First-principles data

Q: What does a mean-field microkinetic model on RPBE//rev-vdW-DF2 (worse than guessing on published processes) give for thermal (plasma-free) ALD of Ru on Ru(101̄5), Ru(tmm)(CO)₃ + HCOOH chemistry (doses: 10 Pa for 2 s then 100 Pa for 10 s, with 5 s purges, tmm: trimethylenemethane) (remark: this model missed its lab check; every site acts as a step edge in the model; the precursor already loosens a ligand as it lands; the model has no sink for the precursor's carbon, so any that stays limits growth; near this end, the cycles swing, perhaps falsely, and their mean is taken)?
A: The lowest temperature of the ALD window (scanned from 50 to 400 °C) is 400 °C.

Q: What does a mean-field microkinetic model on r²SCAN+rVV10//rev-vdW-DF2 (worse than guessing on published processes) give for Rh growth on Rh(111) by thermal ALD with sequential exposures to Rh(hexafluoroacetylacetonate)(CO)₂ and H₂O (doses: 10 Pa for 2 s then 100 Pa for 10 s, with 5 s purges, hfac: hexafluoroacetylacetonate) (remark: this model missed its lab check; the model has no sink for the precursor's carbon, so any that stays limits growth; the slab's lower magnetic state isn't used)?
A: The lowest temperature of the ALD window (scanned from 50 to 400 °C) is 325 °C.